Computed values

DFT (r2SCAN) run on AuGe3La2Zn4 (space group P-4m2, no. 115) finished: interband ε2 (0.5 eV) = 45, interband ε2 (0.75 eV) = 32, interband ε2 (1 eV) = 34, interband ε2 (1.25 eV) = 27, interband ε2 (1.5 eV) = 26, interband ε2 (2 eV) = 25
r2SCAN+rVV10 run on SnVS3 (space group Pnma) finished: nearest neighbours (V–S) = 2.28 Å, nearest neighbours (Sn–S) = 2.55 Å